Relaxed structures from a DFT study of Ru on Al's site in Al2SbAs (P-4m2)

They can include metastable forms and reference structures, such as a clean host or a free molecule. Learned potentials proposed many of the starting structures, and made any amorphous part.

A periodic cell (Al23As12RuSb12, charge -1), relaxed in r2SCAN+rVV10 with forces of up to 0.17 eV/Å left:
48
Lattice="-4.1789 -8.3578 -5.9181 4.1789 -8.3578 5.9181 -8.3578 4.1789 5.9181" pbc="T T T"
Ru -4.171 -6.268 -4.01
As -6.411 -6.273 -3.119
Al -6.299 -8.329 -1.695
Al -2.047 -8.329 -1.667
Al -6.308 -4.224 -1.699
Al -2.055 -4.224 -1.664
Al -2.044 -12.574 -1.525
Sb -4.185 -8.338 -0.093
Sb -4.187 -4.21 -0.089
Sb -8.339 -8.353 -0.01
Sb -8.329 -4.183 -0.01
Sb 0.005 -16.51 0.165
Sb 0.01 -12.738 0.164
Al -4.212 -10.422 1.532
Al -4.202 -6.279 1.549
Al -4.121 -2.111 1.52
Al -0.015 -10.499 1.608
Al -8.339 -6.268 1.595
Al 0.007 -6.271 1.584
Al -8.193 -2.095 1.583
Al 0.056 -2.042 1.601
As -10.291 -2.1 2.83
As -2.137 -10.44 2.923
As -2.106 -6.266 2.917
As -2.063 -2.1 2.917
As -6.27 -10.43 2.953
As 2.059 -10.42 3.006
As -10.401 -6.304 2.995
As -6.262 -6.293 2.982
As 2.084 -6.271 2.97
As -6.147 -2.099 2.96
Al -2.108 -8.355 4.279
Al -6.25 -4.186 4.32
Al -2.099 -4.173 4.283
Al -6.26 -0.002 4.325
Al -6.311 -12.478 4.389
Al -6.3 -8.388 4.388
Al 2.119 -8.322 4.4
Sb -4.158 -8.35 5.924
Sb -0.043 -8.337 5.906
Sb -8.353 -4.21 5.91
Sb -4.167 -4.188 5.926
Sb -0.033 -4.184 5.9
Sb -8.354 0.019 5.915
Al -4.244 -6.268 7.533
Al -0.187 -6.252 7.522
Al -4.186 -2.085 7.512
As -2.208 -6.235 8.944

A periodic cell (Al23As12RuSb12, charge -1, atomic moments summing to 1.4 μB), relaxed in r2SCAN+rVV10 with forces of up to 0.15 eV/Å left:
48
Lattice="-4.1789 -8.3578 -5.9181 4.1789 -8.3578 5.9181 -8.3578 4.1789 5.9181" pbc="T T T"
As -6.287 -6.27 -2.979
As -2.076 -10.429 -2.94
Al -2.07 -12.548 -1.613
Al -6.286 -8.326 -1.607
Al -2.07 -8.325 -1.604
Al -6.298 -4.212 -1.605
Al -2.076 -4.206 -1.598
Sb -0.007 -16.579 0.02
Sb 0.007 -12.68 0.01
Sb -8.367 -8.353 0.013
Sb 0.008 -8.403 0.016
Sb -4.179 -8.347 -0.019
Sb -8.377 -4.156 0.009
Sb -4.185 -4.177 -0.015
Sb 0.006 -4.135 0.019
Al -0.002 -10.537 1.598
Al -4.17 -10.447 1.561
Al -8.364 -6.251 1.591
Al -4.185 -6.264 1.582
Al -0.001 -6.269 1.577
Al -8.349 -2.081 1.62
Al -4.164 -2.087 1.581
Al 0.014 -2.007 1.605
Ru 0.001 -14.624 1.681
As -6.255 -10.45 2.929
As -2.091 -6.269 2.949
As -2.097 -10.469 2.957
As 2.087 -10.471 2.969
As -6.271 -6.264 2.959
As -10.432 -2.086 2.95
As -6.241 -2.087 2.965
As -2.084 -2.073 2.963
Al -6.288 -12.525 4.313
Al -6.275 -8.372 4.306
Al -2.083 -8.369 4.303
Al 2.096 -8.363 4.31
Al -6.266 -4.178 4.321
Al -2.074 -4.172 4.308
Al -6.272 0.006 4.324
Sb -4.173 -8.37 5.901
Sb 0 -8.35 5.909
Sb -4.166 -4.186 5.912
Sb 0.013 -4.193 5.907
Al -4.201 -6.284 7.502
Al -0.021 -6.27 7.53
Al -4.183 -2.093 7.506
As -2.123 -6.269 8.876
As -6.278 -2.1 8.859

A periodic cell (Al23As12RuSb12, charge +1), relaxed in r2SCAN+rVV10 with forces of up to 0.10 eV/Å left:
48
Lattice="-4.1789 -8.3578 -5.9181 4.1789 -8.3578 5.9181 -8.3578 4.1789 5.9181" pbc="T T T"
Sb -4.163 -8.246 -5.801
As -6.246 -6.251 -2.995
As -2.105 -6.262 -2.981
Al -2.087 -12.555 -1.575
Al -6.263 -8.367 -1.618
Al -2.107 -8.371 -1.597
Al -6.258 -4.144 -1.617
Al -2.107 -4.143 -1.594
Sb -4.183 -12.51 0.004
Sb -0.008 -8.367 -0.008
Sb -8.357 -8.336 -0.019
Sb -4.193 -8.342 -0.007
Sb -8.352 -4.18 -0.005
Sb -4.192 -4.17 0.002
Sb 0.023 -12.619 0.111
Al -4.183 -10.423 1.59
Al -8.352 -6.266 1.591
Al -4.187 -6.264 1.598
Al 0.002 -6.253 1.597
Al -8.332 -2.078 1.565
Al -4.191 -2.084 1.593
Ru 0.002 -14.608 1.697
Al 0.002 -10.435 1.656
Al 0.007 -2.076 1.656
As -6.276 -10.426 2.953
As -2.106 -10.415 2.968
As -10.418 -6.283 2.984
As -6.282 -6.268 2.973
As -2.088 -6.25 2.95
As -6.274 -2.082 2.972
As -2.104 -2.092 2.961
Al -6.259 -12.489 4.32
Al -6.251 -8.363 4.324
Al -2.088 -8.326 4.313
Al 2.082 -8.31 4.346
Al -6.272 -4.174 4.321
Al -2.096 -4.172 4.318
Al -6.272 0.016 4.315
Sb -4.168 -8.33 5.928
Sb -0.011 -8.343 5.937
Sb -4.181 -4.162 5.917
Sb -8.36 0.038 5.908
Al -4.183 -6.239 7.513
Al -0.043 -6.237 7.495
Al -4.176 -2.068 7.494
As -6.245 -6.228 8.907
As -2.107 -6.234 8.903
As -6.257 -2.073 8.874

A periodic cell (Al23As12RuSb12, charge +1, atomic moments summing to 1.5 μB), relaxed in r2SCAN+rVV10 with forces of up to 0.11 eV/Å left:
48
Lattice="-4.1789 -8.3578 -5.9181 4.1789 -8.3578 5.9181 -8.3578 4.1789 5.9181" pbc="T T T"
Sb -4.165 -8.185 -5.763
Ru -4.178 -6.25 -4.058
As -6.379 -6.26 -3.068
Al -2.079 -12.559 -1.555
Al -6.276 -8.36 -1.638
Al -2.078 -8.347 -1.613
Al -6.274 -4.162 -1.646
Al -2.087 -4.166 -1.609
Sb -4.196 -12.515 -0.001
Sb -8.349 -8.332 -0.019
Sb -4.188 -8.325 -0.042
Sb -8.348 -4.183 -0.014
Sb -4.194 -4.193 -0.027
Sb 0 -4.144 -0.001
Sb 0.018 -12.673 0.155
Al -4.19 -10.411 1.565
Al -8.348 -6.264 1.599
Al -4.197 -6.27 1.594
Al 0.001 -6.254 1.599
Al -8.222 -2.074 1.559
Al -4.154 -2.095 1.565
Al 0.032 -2.058 1.646
Al -0.007 -10.446 1.653
As -6.269 -10.419 2.942
As -2.096 -6.254 2.94
As -10.324 -2.082 2.882
As -2.083 -2.091 2.942
As -2.122 -10.42 2.952
As 2.086 -10.4 3.008
As -10.405 -6.282 2.996
As -6.282 -6.277 2.987
As -6.203 -2.083 2.972
Al -6.28 -12.466 4.337
Al -6.267 -8.377 4.345
Al -2.094 -8.33 4.301
Al -6.256 -4.174 4.321
Al -2.096 -4.173 4.303
Al -6.27 0.011 4.325
Al 2.091 -8.292 4.368
Sb -4.165 -8.324 5.924
Sb -0.025 -8.339 5.931
Sb -8.35 -4.189 5.913
Sb -4.171 -4.168 5.916
Al -4.226 -6.239 7.525
Al -0.167 -6.238 7.504
Al -4.173 -2.073 7.494
As -2.185 -6.228 8.936
As -6.255 -2.066 8.872

A periodic cell (Al23As12RuSb12, charge +3), relaxed in r2SCAN+rVV10:
48
Lattice="-4.1789 -8.3578 -5.9181 4.1789 -8.3578 5.9181 -8.3578 4.1789 5.9181" pbc="T T T"
Sb -4.172 -8.241 -5.796
As -6.26 -6.263 -3.048
Al -2.074 -12.563 -1.609
Al -6.252 -8.404 -1.645
Al -2.089 -8.385 -1.617
Al -2.099 -4.161 -1.616
Al -6.25 -4.142 -1.632
Sb -8.367 -4.21 -0.058
Sb -4.172 -12.516 -0.025
Sb -4.189 -8.354 -0.042
Sb -4.194 -4.199 -0.015
Sb 0.01 -12.653 0.129
Al -4.164 -10.431 1.6
Al 0.006 -10.441 1.634
Al -8.368 -6.285 1.615
Al -4.187 -6.293 1.617
Al 0.007 -6.268 1.563
Al -8.308 -2.079 1.572
Al -4.187 -2.11 1.602
Al 0.011 -2.095 1.622
Ru 0.004 -14.627 1.717
As -6.262 -10.433 2.924
As -2.095 -10.428 2.949
As -2.079 -6.277 2.918
As -10.439 -2.102 2.91
As -2.094 -2.114 2.928
As 2.098 -10.417 2.978
As -10.432 -6.292 2.967
As -6.291 -6.287 2.959
As -6.266 -2.1 2.953
Al -6.292 -12.49 4.293
Al -6.282 -8.383 4.305
Al -2.075 -8.334 4.291
Al 2.094 -8.311 4.31
Al -6.295 -4.191 4.3
Al -2.078 -4.206 4.278
Al -6.305 -0.001 4.294
Sb -4.181 0.018 5.832
Sb 0.002 -8.369 5.916
Sb -4.177 -8.334 5.875
Sb -8.364 -4.203 5.893
Sb -4.174 -4.173 5.85
Sb -8.369 0.02 5.889
Al -0.082 -6.252 7.507
Al -4.206 -6.244 7.526
Al -4.167 -2.091 7.507
As -6.254 -2.074 8.842
As -2.137 -6.245 8.891

A periodic cell (Al23As12RuSb12, charge -3), relaxed in r2SCAN+rVV10 with forces of up to 0.15 eV/Å left:
48
Lattice="-4.1789 -8.3578 -5.9181 4.1789 -8.3578 5.9181 -8.3578 4.1789 5.9181" pbc="T T T"
As -6.296 -6.275 -3.022
Al -1.997 -12.545 -1.652
Al -6.266 -8.29 -1.624
Al -2.053 -8.274 -1.641
Al -6.296 -4.242 -1.632
Al -2.071 -4.249 -1.642
Sb -0.034 -16.49 0.038
Sb 0.012 -12.771 0.027
Sb -4.112 -12.569 -0.032
Sb -8.348 -8.329 0.025
Sb -4.153 -8.33 -0.026
Sb -4.169 -4.177 -0.033
Sb -8.383 -4.15 -0.013
Sb 0.004 -4.125 0.02
Al -4.157 -10.453 1.538
Al 0 -10.586 1.556
Al 0.012 -6.267 1.561
Al -8.352 -6.22 1.605
Al -4.171 -6.245 1.585
Al -8.292 -2.093 1.63
Al -4.115 -2.082 1.574
Al 0.035 -1.952 1.575
Ru 0.016 -14.621 1.768
As -2.087 -10.478 2.942
As -6.237 -10.447 2.918
As -10.388 -2.085 2.892
As 2.068 -10.506 2.953
As -2.073 -6.264 2.951
As -10.426 -6.213 2.974
As -6.249 -6.235 2.967
As -6.181 -2.078 2.961
As -2.046 -2.061 2.966
Al -6.339 -12.519 4.321
Al -6.311 -8.37 4.302
Al -2.07 -8.378 4.3
Al 2.135 -8.387 4.282
Al -6.242 -4.159 4.324
Al -2.039 -4.166 4.313
Al -6.258 0.01 4.331
Sb -4.176 -8.389 5.882
Sb 0.026 -8.342 5.891
Sb -8.339 -4.228 5.932
Sb -4.141 -4.184 5.922
Al -4.217 -6.305 7.498
Al -4.171 -2.073 7.511
Al -0.046 -6.278 7.55
As -6.27 -2.111 8.838
As -2.157 -6.28 8.881

A periodic cell (Al23As12RuSb12, charge -3, atomic moments summing to 1.2 μB), relaxed in r2SCAN+rVV10 with forces of up to 0.17 eV/Å left:
48
Lattice="-4.1789 -8.3578 -5.9181 4.1789 -8.3578 5.9181 -8.3578 4.1789 5.9181" pbc="T T T"
Ru -4.184 -6.233 -4.01
As -6.394 -6.282 -3.043
Al -6.293 -8.314 -1.672
Al -2.061 -8.298 -1.669
Al -6.289 -4.245 -1.692
Al -2.071 -4.247 -1.684
Al -1.99 -12.522 -1.581
Sb -4.18 -8.345 -0.06
Sb -4.174 -4.196 -0.074
Sb -8.344 -8.363 0.021
Sb -0.006 -8.36 0.008
Sb -8.348 -4.158 -0.019
Sb -0.015 -4.155 0.009
Sb -0.012 -16.5 0.148
Sb -0.006 -12.71 0.122
Al -0.011 -10.512 1.54
Al -4.205 -10.445 1.546
Al -4.122 -2.108 1.544
Al 0.039 -2.006 1.538
Al -4.188 -6.26 1.557
Al 0.015 -6.256 1.583
Al -8.351 -6.241 1.592
Al -8.261 -2.101 1.617
As -2.113 -10.458 2.919
As -2.094 -6.27 2.941
As -10.33 -2.098 2.883
As -2.054 -2.091 2.931
As 2.04 -10.462 2.972
As -6.265 -10.449 2.968
As -6.252 -6.259 2.968
As 2.08 -6.278 2.98
As -10.434 -6.248 2.961
As -6.166 -2.094 2.961
Al -2.095 -8.382 4.292
Al -6.259 -4.172 4.332
Al -2.075 -4.169 4.302
Al -6.269 -0.006 4.34
Al -6.361 -12.53 4.388
Al -6.354 -8.361 4.365
Al 2.176 -8.375 4.365
Sb -4.181 -8.376 5.899
Sb 0.001 -8.351 5.888
Sb -4.16 -4.188 5.937
Sb 0.02 -4.202 5.89
Al -4.246 -6.3 7.525
Al -0.12 -6.277 7.535
Al -4.19 -2.085 7.546
As -2.186 -6.274 8.906

A periodic cell (Al23As12RuSb12, charge -2, atomic moments summing to 0.6 μB), relaxed in r2SCAN+rVV10 with forces of up to 0.15 eV/Å left:
48
Lattice="-4.1789 -8.3578 -5.9181 4.1789 -8.3578 5.9181 -8.3578 4.1789 5.9181" pbc="T T T"
Ru -4.167 -6.264 -4.052
As -6.373 -6.273 -3.054
Al -6.29 -8.302 -1.652
Al -6.313 -4.237 -1.655
Al -2.023 -12.554 -1.575
Al -2.049 -8.303 -1.636
Al -2.067 -4.241 -1.638
Sb -4.175 -8.338 -0.052
Sb -4.187 -4.189 -0.054
Sb 0.01 -8.405 0.024
Sb -8.347 -8.348 0.022
Sb -8.361 -4.16 0.006
Sb 0 -4.139 0.024
Sb -0.02 -16.486 0.113
Sb 0.004 -12.77 0.098
Al -4.193 -10.438 1.544
Al -0.012 -10.558 1.586
Al -4.192 -6.262 1.567
Al 0.006 -6.269 1.582
Al -8.352 -6.245 1.607
Al -8.25 -2.091 1.623
Al -4.125 -2.096 1.553
Al 0.041 -1.987 1.591
As -2.118 -10.462 2.94
As -6.259 -10.441 2.949
As -2.098 -6.264 2.941
As -10.33 -2.097 2.892
As -2.061 -2.076 2.949
As 2.054 -10.467 2.993
As -10.42 -6.256 2.993
As -6.258 -6.265 2.978
As 2.079 -6.28 2.962
As -6.167 -2.089 2.973
Al -2.101 -8.368 4.296
Al -6.252 -4.176 4.334
Al -2.078 -4.166 4.303
Al -6.264 0.004 4.342
Al -6.334 -12.502 4.372
Al -6.315 -8.375 4.356
Al 2.127 -8.358 4.356
Sb -4.175 -8.37 5.915
Sb -0.018 -8.339 5.903
Sb -4.16 -4.186 5.935
Sb 0.008 -4.197 5.9
Al -4.24 -6.288 7.529
Al -0.123 -6.264 7.543
Al -4.187 -2.083 7.528
As -2.188 -6.257 8.92

A periodic cell (Al23As12RuSb12, charge -2, atomic moments summing to 2 μB), relaxed in r2SCAN+rVV10 with forces of up to 0.17 eV/Å left:
48
Lattice="-4.1789 -8.3578 -5.9181 4.1789 -8.3578 5.9181 -8.3578 4.1789 5.9181" pbc="T T T"
As -2.088 -10.429 -2.957
As -6.297 -6.262 -2.974
Al -2.039 -12.521 -1.598
Al -6.289 -8.32 -1.631
Al -2.062 -8.324 -1.623
Al -6.306 -4.207 -1.628
Al -2.066 -4.222 -1.624
Sb 0 -16.634 0.046
Sb -0.001 -12.611 0.037
Sb -8.358 -8.362 0.019
Sb -4.179 -8.352 -0.032
Sb 0.007 -8.365 0.017
Sb -8.374 -4.154 0.007
Sb -4.182 -4.177 -0.04
Sb 0.004 -4.168 0.018
Al -0.003 -10.493 1.56
Al -4.19 -10.443 1.57
Al -4.183 -6.259 1.565
Al 0.013 -6.265 1.591
Al -8.362 -6.248 1.591
Al -8.358 -2.087 1.633
Al -4.156 -2.094 1.568
Al 0.018 -2.042 1.562
Ru -0.008 -14.618 1.695
As -2.098 -10.454 2.942
As -2.092 -6.266 2.949
As -2.076 -2.081 2.949
As -6.267 -10.452 2.96
As 2.072 -10.474 2.958
As -6.259 -6.256 2.954
As 2.086 -6.278 2.973
As -10.433 -2.096 2.952
As -6.231 -2.091 2.955
Al -6.315 -12.552 4.337
Al -6.312 -8.353 4.331
Al -2.09 -8.369 4.307
Al 2.138 -8.388 4.33
Al -6.265 -4.173 4.327
Al -2.076 -4.167 4.31
Al -6.27 -0.005 4.329
Sb -4.182 -8.373 5.904
Sb 0.008 -8.352 5.898
Sb -4.165 -4.184 5.925
Sb 0.015 -4.189 5.905
Al -4.206 -6.292 7.511
Al -0.016 -6.274 7.532
Al -4.188 -2.09 7.53
As -2.118 -6.284 8.871

A periodic cell (Al23As12RuSb12, atomic moments summing to 0.7 μB), relaxed in r2SCAN+rVV10 with forces of up to 0.13 eV/Å left:
48
Lattice="-4.1789 -8.3578 -5.9181 4.1789 -8.3578 5.9181 -8.3578 4.1789 5.9181" pbc="T T T"
Sb -4.165 -8.214 -5.788
Ru -4.173 -6.262 -4.124
As -6.348 -6.271 -3.056
Al -6.285 -8.355 -1.656
Al -6.285 -4.194 -1.659
Al -2.069 -8.355 -1.626
Al -2.075 -4.194 -1.622
Al -2.067 -12.569 -1.545
Sb -4.188 -8.348 -0.054
Sb -8.347 -8.355 -0.01
Sb -8.335 -4.188 -0.003
Sb -4.19 -4.196 -0.047
Sb 0.015 -12.674 0.129
Al -0.005 -10.473 1.639
Al -4.198 -10.428 1.561
Al -8.344 -6.276 1.596
Al -4.196 -6.278 1.57
Al 0.006 -6.269 1.597
Al -8.257 -2.092 1.577
Al -4.155 -2.105 1.555
Al 0.035 -2.065 1.633
As -2.122 -10.436 2.946
As -2.099 -6.266 2.934
As -10.358 -2.098 2.891
As -2.083 -2.104 2.939
As -6.27 -10.434 2.958
As 2.084 -10.42 3.006
As -10.408 -6.3 2.995
As -6.27 -6.289 2.98
As 2.094 -6.268 2.971
As -6.207 -2.098 2.968
Al -2.1 -8.348 4.297
Al -6.256 -4.188 4.323
Al -2.098 -4.181 4.301
Al -6.265 -0.001 4.324
Al -6.279 -12.491 4.357
Al -6.274 -8.382 4.36
Al 2.1 -8.323 4.379
Sb -4.161 -8.345 5.928
Sb -0.03 -8.347 5.92
Sb -8.352 -4.205 5.918
Sb -4.171 -4.184 5.926
Sb -0.021 -4.176 5.912
Sb -8.354 0.021 5.92
Al -4.217 -6.261 7.529
Al -0.124 -6.253 7.509
Al -4.18 -2.086 7.508
As -2.16 -6.241 8.927

A periodic cell (Al23As12RuSb12, charge +2, atomic moments summing to 0.6 μB), relaxed in r2SCAN+rVV10:
48
Lattice="-4.1789 -8.3578 -5.9181 4.1789 -8.3578 5.9181 -8.3578 4.1789 5.9181" pbc="T T T"
Sb -4.167 -8.234 -5.784
As -6.257 -6.25 -3.014
Al -2.081 -12.553 -1.581
Al -6.256 -8.379 -1.623
Al -2.098 -8.372 -1.593
Al -6.252 -4.133 -1.619
Al -2.103 -4.144 -1.592
Sb -4.177 -12.505 -0.001
Sb -0.007 -8.365 -0.005
Sb -4.191 -8.338 -0.015
Sb -8.358 -4.187 -0.023
Sb -4.194 -4.179 0.003
Sb -0.007 -4.142 -0.009
Sb 0.019 -12.631 0.134
Al -4.175 -10.417 1.598
Al -8.36 -6.268 1.615
Al -4.187 -6.271 1.614
Al 0.004 -6.252 1.592
Al -8.314 -2.072 1.579
Al -4.19 -2.09 1.6
Ru 0.004 -14.61 1.724
Al 0.006 -10.43 1.657
Al 0.008 -2.079 1.652
As -6.268 -10.422 2.947
As -2.085 -6.255 2.943
As -10.445 -2.086 2.934
As -2.102 -10.413 2.964
As 2.107 -10.405 2.995
As -10.424 -6.28 2.987
As -6.286 -6.27 2.977
As -6.266 -2.084 2.973
As -2.101 -2.095 2.952
Al -6.275 -12.482 4.313
Al -6.264 -8.367 4.323
Al -2.08 -8.323 4.308
Al 2.087 -8.302 4.338
Al -6.285 -4.175 4.321
Al -2.086 -4.18 4.305
Al -6.288 0.014 4.315
Sb -4.17 -8.323 5.912
Sb -0.005 -8.348 5.936
Sb -4.176 -4.164 5.89
Sb -4.178 0.027 5.877
Al -4.194 -6.233 7.53
Al -0.067 -6.237 7.504
Al -4.17 -2.076 7.507
As -2.122 -6.234 8.908
As -6.253 -2.066 8.867

A periodic cell (Al47As24RuSb24, charge -1), relaxed in r2SCAN+rVV10:
96
Lattice="0 8.3578 11.8363 8.3578 -12.5367 0 8.3578 12.5367 0" pbc="T T T"
Sb 4.174 -4.176 0.002
Sb 8.358 -4.236 0.018
Sb 12.543 -4.177 0.001
Sb 8.358 -0.008 0.001
Sb 8.36 8.421 0.012
Sb 8.358 -12.281 0.168
Sb 8.356 -8.609 0.167
Al 8.358 -6.366 1.597
Al 4.184 -2.078 1.591
Al 8.36 -2.113 1.594
Al 12.535 -2.078 1.591
Al 4.332 2.093 1.595
Al 8.359 2.095 1.596
Al 12.384 2.091 1.597
Al 4.181 6.261 1.591
Al 8.357 6.299 1.593
Al 12.534 6.262 1.591
Al 8.359 10.548 1.593
Ru 8.359 -10.442 1.952
As 2.24 2.096 2.823
As 14.476 2.095 2.826
As 6.26 -6.268 2.959
As 10.454 -6.267 2.96
As 6.272 -2.091 2.963
As 10.446 -2.093 2.964
As 6.344 2.094 3.003
As 10.372 2.093 3.005
As 6.27 6.275 2.963
As 10.444 6.275 2.962
As 6.263 10.45 2.958
As 10.454 10.451 2.957
Al 6.269 -4.184 4.325
Al 10.447 -4.185 4.328
Al 2.118 0.048 4.253
Al 6.277 -0.007 4.343
Al 10.436 -0.01 4.344
Al 14.6 0.048 4.256
Al 2.119 4.139 4.264
Al 14.596 4.138 4.264
Al 6.272 4.193 4.346
Al 10.439 4.193 4.347
Al 6.265 8.367 4.324
Al 10.451 8.367 4.323
Sb 8.361 12.56 5.846
Sb 8.358 -8.354 5.855
Sb 8.357 -4.171 5.925
Sb 4.168 0.006 5.918
Sb 8.356 -0.019 5.949
Sb 12.547 0.005 5.918
Sb 4.171 4.18 5.933
Sb 8.356 4.178 5.948
Sb 12.543 4.18 5.932
Sb 4.18 8.361 5.929
Sb 8.359 8.368 5.918
Sb 12.538 8.365 5.926
Al 8.358 -6.28 7.498
Al 4.197 2.085 7.53
Al 8.358 2.079 7.541
Al 12.52 2.085 7.53
Al 4.163 6.273 7.533
Al 8.358 6.278 7.52
Al 12.552 6.276 7.53
Al 4.175 10.456 7.524
Al 8.358 10.485 7.479
Al 12.541 10.458 7.523
Al 8.359 14.638 7.465
Al 8.357 -2.099 7.553
As 6.26 -2.092 8.903
As 10.454 -2.091 8.902
As 6.28 2.059 8.919
As 10.435 2.06 8.919
As 2.068 6.296 8.903
As 6.27 6.261 8.882
As 10.446 6.263 8.882
As 14.645 6.295 8.902
As 6.28 10.459 8.869
As 10.435 10.46 8.868
As 6.28 14.644 8.858
As 10.436 14.643 8.859
Al 2.083 4.191 10.237
Al 10.444 4.169 10.25
Al 14.635 4.191 10.238
Al 6.273 8.358 10.232
Al 10.44 8.359 10.23
Al 6.277 12.559 10.225
Al 10.438 12.559 10.227
Al 6.312 -0.038 10.322
Al 10.401 -0.036 10.323
Al 6.271 4.167 10.251
Al 2.038 8.39 10.316
Al 14.676 8.388 10.316
Sb 4.195 8.367 11.83
Sb 12.52 8.368 11.828
Sb 4.203 12.532 11.827
Sb 12.513 12.53 11.83
Sb 8.358 12.553 11.835

A periodic cell (Al47As24RuSb24, charge +1), relaxed in r2SCAN+rVV10:
96
Lattice="0 8.3578 11.8363 8.3578 -12.5367 0 8.3578 12.5367 0" pbc="T T T"
Sb 4.181 -4.181 0.01
Sb 8.36 -4.23 0.006
Sb 12.538 -4.184 0.009
Sb 4.182 -0.011 0.003
Sb 8.362 -0.017 0.005
Sb 12.537 -0.013 0.004
Sb 4.183 4.19 0.007
Sb 8.36 4.194 0.013
Sb 12.538 4.192 0.004
Sb 8.36 8.403 0.008
Sb 8.362 -12.4 0.086
Sb 8.361 -8.496 0.084
Al 8.362 -6.312 1.633
Al 4.184 -2.096 1.604
Al 8.359 -2.118 1.597
Al 12.535 -2.099 1.603
Al 4.213 2.089 1.573
Al 8.363 2.089 1.591
Al 12.512 2.09 1.569
Al 4.187 6.272 1.609
Al 8.36 6.295 1.604
Al 12.535 6.273 1.607
Al 8.36 10.487 1.631
Ru 8.358 -10.447 1.709
As 2.069 2.089 2.93
As 14.651 2.09 2.932
As 6.266 -6.261 2.968
As 10.456 -6.263 2.97
As 6.271 -2.093 2.961
As 10.446 -2.094 2.96
As 6.275 2.091 2.972
As 10.449 2.092 2.97
As 6.273 6.268 2.967
As 10.446 6.268 2.966
As 6.266 10.436 2.965
As 10.453 10.435 2.968
Al 6.269 -4.172 4.332
Al 10.451 -4.174 4.333
Al 2.075 -0.022 4.316
Al 6.266 -0.005 4.321
Al 10.451 -0.005 4.319
Al 14.646 -0.022 4.318
Al 2.083 4.196 4.326
Al 6.269 4.183 4.332
Al 10.448 4.184 4.331
Al 14.641 4.199 4.325
Al 6.272 8.349 4.335
Al 10.447 8.347 4.336
Sb 8.36 -4.179 5.918
Sb 4.173 0.012 5.912
Sb 8.361 0.001 5.909
Sb 12.545 0.014 5.911
Sb 0.004 4.184 5.932
Sb 4.179 4.173 5.931
Sb 8.359 4.174 5.927
Sb 12.542 4.171 5.928
Sb 4.182 8.351 5.927
Sb 8.36 8.358 5.928
Sb 12.539 8.352 5.925
Sb 8.362 12.532 5.929
Al 8.36 -6.257 7.524
Al 8.36 -2.087 7.5
Al 4.179 2.083 7.534
Al 8.359 2.079 7.516
Al 12.54 2.083 7.533
Al 4.172 6.271 7.531
Al 8.36 6.266 7.519
Al 12.55 6.272 7.528
Al 8.359 10.443 7.526
Al 12.52 10.45 7.505
Al 4.202 10.45 7.505
Al 8.36 14.626 7.521
As 6.268 -2.086 8.86
As 10.452 -2.084 8.857
As 6.283 2.075 8.895
As 10.436 2.074 8.893
As 2.076 6.281 8.902
As 6.27 6.253 8.884
As 10.451 6.253 8.882
As 14.642 6.282 8.901
As 6.272 10.447 8.89
As 10.448 10.448 8.889
As 6.274 14.632 8.889
As 10.444 14.631 8.888
Al 6.261 -0.028 10.243
Al 10.46 -0.028 10.244
Al 6.273 8.349 10.239
Al 10.447 8.349 10.237
Al 2.101 8.391 10.241
Al 14.618 8.389 10.244
Al 6.275 12.54 10.245
Al 10.442 12.54 10.245
Al 2.093 4.184 10.254
Al 6.266 4.167 10.254
Al 10.452 4.167 10.25
Al 14.626 4.185 10.254

A periodic cell (Al47As24RuSb24, atomic moments summing to 0.7 μB), relaxed in r2SCAN+rVV10:
96
Lattice="0 8.3578 11.8363 8.3578 -12.5367 0 8.3578 12.5367 0" pbc="T T T"
Sb 4.176 -4.179 0.008
Sb 8.358 -4.232 0.015
Sb 12.539 -4.182 0.007
Sb 4.19 -0.001 0.001
Sb 8.359 -0.012 0.005
Sb 12.523 -0.002 0.001
Sb 4.197 4.182 0
Sb 8.358 4.195 0.008
Sb 12.52 4.18 0.002
Sb 8.359 8.412 0.013
Sb 8.357 -12.36 0.113
Sb 8.357 -8.533 0.109
Al 8.359 -6.335 1.621
Al 4.184 -2.088 1.6
Al 8.358 -2.115 1.599
Al 12.533 -2.09 1.599
Al 4.269 2.091 1.588
Al 8.359 2.092 1.596
Al 12.447 2.09 1.588
Al 4.184 6.266 1.602
Al 8.357 6.297 1.601
Al 12.531 6.267 1.601
Al 8.358 10.514 1.62
Ru 8.357 -10.444 1.802
As 2.163 2.094 2.882
As 14.552 2.093 2.884
As 6.26 -6.266 2.966
As 10.455 -6.266 2.969
As 6.271 -2.092 2.965
As 10.444 -2.093 2.965
As 6.308 2.093 2.987
As 10.409 2.092 2.988
As 6.271 6.271 2.968
As 10.443 6.271 2.967
As 6.261 10.444 2.965
As 10.454 10.444 2.965
Al 6.266 -4.179 4.331
Al 10.449 -4.179 4.333
Al 2.098 0.015 4.289
Al 6.27 -0.005 4.335
Al 10.441 -0.006 4.334
Al 14.617 0.014 4.291
Al 2.104 4.168 4.3
Al 6.27 4.187 4.342
Al 10.442 4.187 4.342
Al 14.614 4.168 4.3
Al 6.266 8.358 4.332
Al 10.448 8.357 4.332
Sb 8.36 -8.354 5.893
Sb 8.357 -4.176 5.922
Sb 4.17 0.007 5.919
Sb 8.357 -0.009 5.932
Sb 12.542 0.008 5.918
Sb 4.177 4.177 5.937
Sb 8.357 4.177 5.941
Sb 12.539 4.176 5.934
Sb 4.18 8.355 5.931
Sb 8.358 8.362 5.923
Sb 12.536 8.358 5.93
Sb 8.359 12.548 5.885
Al 8.357 -6.269 7.512
Al 8.357 -2.094 7.528
Al 4.187 2.084 7.534
Al 8.358 2.079 7.531
Al 12.529 2.084 7.533
Al 4.168 6.272 7.536
Al 8.358 6.273 7.522
Al 12.548 6.273 7.533
Al 4.188 10.452 7.518
Al 8.357 10.465 7.5
Al 12.527 10.453 7.516
Al 8.358 14.632 7.494
As 6.261 -2.089 8.881
As 10.452 -2.087 8.88
As 6.28 2.067 8.909
As 10.436 2.067 8.908
As 2.071 6.288 8.905
As 6.27 6.258 8.886
As 10.446 6.259 8.885
As 14.642 6.288 8.903
As 6.277 10.453 8.88
As 10.438 10.455 8.879
As 6.277 14.639 8.875
As 10.439 14.637 8.875
Al 2.087 4.187 10.248
Al 14.629 4.188 10.248
Al 6.274 8.354 10.237
Al 10.44 8.355 10.236
Al 6.278 12.549 10.236
Al 10.438 12.549 10.237
Al 6.278 -0.033 10.281
Al 10.436 -0.032 10.282
Al 6.268 4.167 10.255
Al 10.447 4.168 10.252
Al 2.074 8.39 10.278
Al 14.639 8.389 10.279
